Computed values

CrSiAsO (P4/nmm)
functional: DFT-r2SCAN
remark: has imaginary modes
lowest phonon frequency ω_min (imaginary shown as negative): -46 cm^-1
phonon cutoff frequency: 594 cm^-1